- SeS3 in #1: HSE06+D3(BJ) (remark: doubtful: it includes the strain energy of another functional's geometry) enthalpy of mixing ΔH_mix with respect to pure C2/c selenium and C2/c sulfur 20.39 meV atom⁻¹